{"formula": "MgAg3Ga3", "sg": "R-3", "xc": "r²SCAN+D3(BJ)", "formation energy [eV per atom]": -0.01}
{"formula": "ordered MgPbTe0.75S0.25Se", "sg": "P1", "xc": "PBEsol", "formation energy [eV per atom]": -0.75}
{"formula": "NiAs-type barium oxide", "xc": "BLYP", "remark": "doubtful: it includes the strain energy of another functional's geometry", "formation energy [eV per atom]": -2.77, "expt.": "BaO (cubic, Fm-3m): formation enthalpy -548.1 kJ/mol (298 K)"}
{"formula": "BaHfF6", "sg": "Cmme", "xc": "r²SCAN", "remark": "doubtful: two programs disagree under PBEsol", "formation energy [eV per atom]": -4.24}
{"formula": "HfTa5Mo4", "sg": "P4/mmm", "xc": "r²SCAN", "formation energy [eV per atom]": -0.13}
{"formula": "Zr2Ti4CrN7", "sg": "I4/mmm", "xc": "r²SCAN", "remark": "not the ground state", "formation energy [eV per atom]": -1.72}
{"formula": "La4SbSe2S", "sg": "Fmmm", "xc": "vdW-DF2", "remark": "doubtful: it includes the strain energy of another functional's geometry", "formation energy [eV per atom]": -1.84}
{"formula": "ordered LaAl0.5Ga0.5O3", "sg": "P21/c", "xc": "PBEsol", "formation energy [eV per atom]": -3.08}
{"formula": "Y5Cu4Ga", "sg": "P4/mmm", "xc": "r²SCAN", "formation energy [eV per atom]": -0.33}
{"formula": "B2CS", "sg": "I-42d", "xc": "HSE06", "formation energy [eV per atom]": -0.24}
{"formula": "Ni6Co3Cu2Al", "sg": "Immm", "xc": "r²SCAN", "remark": "doubtful: it includes the strain energy of another functional's geometry", "formation energy [eV per atom]": -0.06}
{"formula": "ordered TaAs0.5P0.5", "sg": "Cm", "xc": "r²SCAN", "formation energy [eV per atom]": -0.81}
{"formula": "OsSi2 (osmium disilicide)", "sg": "Cmce", "xc": "BEEF-vdW", "remark": "doubtful: it includes the strain energy of another functional's geometry", "formation energy [eV per atom]": -0.40, "expt.": "formation enthalpy -24.6 kcal/mol (298 K)"}
{"formula": "InSiO3", "sg": "P-31m", "xc": "AM05", "remark": "doubtful: it includes the strain energy of another functional's geometry", "formation energy [eV per atom]": -1.89}
{"formula": "La2RuZn4", "sg": "P4/nmm", "xc": "PBEsol", "formation energy [eV per atom]": -0.33}
{"formula": "CdZnGeO4", "sg": "Cm", "xc": "PBEsol", "formation energy [eV per atom]": -1.42}
{"formula": "VFeP", "sg": "Pnma", "xc": "optB86b-vdW", "remark": "doubtful: it includes the strain energy of another functional's geometry", "formation energy [eV per atom]": -0.86}
{"formula": "CuIrS2", "sg": "P21/m", "xc": "MS2", "remark": "doubtful: it includes the strain energy of another functional's geometry", "formation energy [eV per atom]": -0.18}
{"formula": "beta-magnesium orthosilicate", "xc": "rSCAN", "remark": "doubtful: it includes the strain energy of another functional's geometry", "formation energy [eV per atom]": -3.11, "expt.": "formation enthalpy -2142 kJ/mol (β, 298 K, assessed from calorimetry and phase equilibria)"}
{"formula": "ordered Mg3Pd4Sb0.5As0.5", "sg": "P2/m", "xc": "PBEsol", "formation energy [eV per atom]": -0.65}
{"formula": "UFeGa", "sg": "P-62m", "xc": "r²SCAN", "remark": "doubtful", "formation energy [eV per atom]": -0.16}
{"formula": "Ni3Al2", "sg": "Fdd2", "xc": "r²SCAN+rVV10", "formation energy [eV per atom]": -0.51}
{"formula": "SrPd2Al", "sg": "R-3m", "xc": "PBEsol", "formation energy [eV per atom]": -0.72}
{"formula": "Pb2UCoO6", "sg": "Fm-3m", "xc": "PBEsol", "formation energy [eV per atom]": -1.78}